DFT results

Task: estimate the PBE result for ordered MnBr₁.₅Cl₀.₅ (P3̄m1, #164).
Answer: total magnetic moment per atom 0.83 μB per atom

Task: estimate the r2SCAN+D4 result for (HCl)(C₆HO₂Cl₃) (P1, #1).
Answer: atomic volume 15.9 Å³ per atom

Q: What does r2SCAN give for the copper zirconium fluoride CuZrF₆ (P1̄, #2)?
A: The max. atomic moment is 0.81 Bohr magnetons, the magnetization is 0.00 T and the ferromagnetic stabilization energy relative to the lowest competing magnetic order is -1 meV per magnetic atom.

Q: What does r2SCAN give for the Pt-Pb compound PtPb₂ (I4/mmm, #139)?
A: The atomic volume is 25.5 Å³ per atom.

Q: What does HSE06 give for the cobalt iron fluoride CoFeF₆ (P2₁/c, #14)?
A: The max. atomic moment is 4.11 Bohr magnetons, the magnetization is 0.00 T and the ferromagnetic stabilization energy relative to the lowest competing magnetic order is -143 meV per magnetic atom.

Task: estimate the r2SCAN result for Fe6ZnAs (Fm-3m).
Answer: density 8.01 g cm⁻³, ΔE vs. competing phases 39 meV/atom, atomization energy per atom 4.07 eV/atom and density of states at the Fermi level 0.47 per eV per atom

Q: What does PBE give for LuGeF₅ (P2₁, #4)?
A: The total magnetic moment per atom is 0.00 μB per atom.

Task: estimate the HSEsol result for Zn₂SiTe₄ (I4̄, #82).
Answer: total magnetic moment per atom 0.00 μB per atom

Task: estimate the HSE06 result for BSCl (Amm2, #38).
Answer: calculated bandgap energy 3.32 eV

Task: estimate the PBE result for OsSi (Pm-3m).
Answer: bulk modulus 291 GPa

Q: What does r2SCAN give for KIr2Ge2 (I4/mmm)?
A: The density is 9.57 g cm⁻³, the atomization energy per atom is 4.93 eV/atom and the density of states at the Fermi level is 0.40 per eV per atom.

Task: estimate the HSE06+D3 result for the palladium platinum iodide PdPtI₄ (R3̄, #148).
Answer: atomic volume 30.9 Å³ per atom

Task: estimate the r2SCAN result for the Hf-Al compound HfAl₂ (Fd3̄m, #227).
Answer: density 7.52 g cm⁻³, atomization energy per atom 5.02 eV/atom and density of states at the Fermi level 0.23 per eV per atom
In the lab, HfAl2 (P63/mmc) shows a density of 7.532 g/cm³ (X-ray).

Task: estimate the r2SCAN result for the lithium europium nitride LiEu₂N (R3̄m, #166).
Answer: formation energy per atom -0.65 eV/atom

Task: estimate the HSE06 result for LaOS (Cmce, #64).
Answer: calculated Eg^dir 3.07 eV, density 5.33 g cm⁻³ and ΔE vs. competing phases 3 meV/atom

Task: estimate the r2SCAN result for the Pa-Os compound PaOs (Cmcm, #63).
Answer: total magnetic moment per atom 0.00 μB per atom

Task: estimate the r2SCAN result for NaNiIO₆ (P312, #149).
Answer: atomic volume 12.2 Å³ per atom

Task: estimate the r2SCAN result for the potassium mercury fluoride KHgF₃ (Pm3̄m, #221).
Answer: total magnetic moment per atom 0.00 μB per atom

Q: What does r2SCAN+U+rVV10 give for Cs₂Cr₂Cl₅F (Cc, #9)?
A: The atomic volume is 25.4 Å³ per atom.

Task: estimate the r2SCAN+rVV10 result for Cr3VCl8 (C2/m).
Answer: atomic volume 22.0 Å³ per atom

Task: estimate the HSE06+D3 result for SrGeOTeSe (P2₁2₁2₁, #19).
Answer: atomic volume 24.0 Å³ per atom

Q: What does r2SCAN give for the sodium silver copper selenide NaAgCu₂Se₂ (P4mm, #99)?
A: The calculated Eg^dir is 0.21 eV.

Task: estimate the r2SCAN result for the potassium sodium osmium oxide K₄Na₂Os₂O₁₁ (P4mm, #99).
Answer: density 4.42 g cm⁻³, ΔE vs. competing phases -15 meV/atom and atomization energy per atom 4.33 eV/atom

Task: estimate the r2SCAN result for the Cr-Cu-Zn-Ga compound CrCu₂ZnGa₂ (P4/mmm, #123).
Answer: elastic shear modulus 28 GPa and Young's modulus 77 GPa